Calculated properties

When the removal of one surface atom as SiH(g) on initially bare 4H-SiC(11-20), after adsorbing 1.9 H per nm² (1.07 nm² cell) is calculated with r2SCAN+rVV10 (remark: not checked against measurements; an upper bound), the energy required for removal at the least strongly held site found, any ligands being taken from the surface is 9.52 eV.